Within PBE0-D3(BJ)/SMD//B3LYP-D4, the aqueous cleavage of the Si-N bond of Si(NHSiH3)2F-NHSiH3 (a cluster model of silicon nitride) by water (helped by H3PO4) (3 further explicit waters, etchant at 1 mol/L, associative path) (remark: this method missed its lab check) is found to have a Gibbs free energy of TS7 relative to separated reactants (Si–N cleavage, 25 °C) of 38.1 kJ mol⁻¹.